orthorhombic Sr2TlN in Cmcm
functional: rev-vdW-DF2
density: 6.29 g/cm3
energy relative to the most stable decomposition products: -32 meV atom⁻¹
density of states at the Fermi energy: 0.45 per eV per atom

CsCuF4 in I4/mcm
functional: r2SCAN+rVV10
density: 4.06 g/cm3
energy relative to the most stable decomposition products: 85 meV atom⁻¹
E_coh: 3.57 eV/atom

trigonal Ga2Sb2Te5 in P-3m1
functional: r2SCAN+rVV10
density: 5.90 g/cm3
energy relative to the most stable decomposition products: 14 meV atom⁻¹
E_coh: 2.93 eV/atom

orthorhombic CaPdAs2 in Cmcm
functional: r2SCAN+rVV10
density: 5.66 g/cm3
E_coh: 4.02 eV/atom
density of states at the Fermi energy: 0.096 per eV per atom

cubic antiperovskite MgNi3C
functional: r2SCAN meta-GGA
density: 6.51 g/cm3
energy relative to the most stable decomposition products: 53 meV atom⁻¹
E_coh: 4.77 eV/atom
density of states at the Fermi energy: 0.96 per eV per atom

hexagonal Ba3HfBi5 in P6_3/mcm
functional: r2SCAN+rVV10
density: 8.71 g/cm3
energy relative to the most stable decomposition products: 22 meV atom⁻¹
E_coh: 3.72 eV/atom
density of states at the Fermi energy: 0.70 per eV per atom

orthorhombic AgAuTe in C222
functional: r2SCAN+rVV10
density: 9.45 g/cm3
energy relative to the most stable decomposition products: 35 meV atom⁻¹
E_coh: 3.21 eV/atom
density of states at the Fermi energy: 0.02 per eV per atom

monoclinic BiGaO3 in Cm
functional: GGA-PBEsol
density: 8.39 g/cm3